First-principles data

crystal  space group  method  magnetic moment per atom [μB per atom]
α-magnesium silver antimonide  -  r2SCAN  0.00
Ti3Ni5  P4/mmm  r2SCAN  0.00
YSb3Se6  P2_1/m  r2SCAN  0.00
Cu2Al2Te3S  C2  HSE06  0.00
In3AsSe6  Cm  r2SCAN  0.00
Cd2Hf4N  Fd-3m  r2SCAN+rVV10  0.00
Cr5V4  I4/mmm  PBEsol  0.00
NaLaTe2O8  I-4  HSE06  0.00